First-principles data

We ran MACE-MPA-0+D3(BJ) (machine-learned potential) on Sn₂PtS₃Se₃ in P3m1 ((0001) biaxial strain, ε = +0.8%) and found that its average volume per atom is 22.8 Å³/atom.
We ran DFT (PBEsol) on ScAgCr2O8 in I-4m2 (at 4 GPa) and found that its average volume per atom is 11.8 Å³/atom.